Calculated properties

At the optB88-vdW level, AlGeTe (space group R-3m) shows a net magnetic moment of 0.0 μB per atom.
According to HSE06 hybrid DFT, BaLa7Mg5Nb3O24 (space group P1) has a net magnetic moment of 0.0 μB per atom.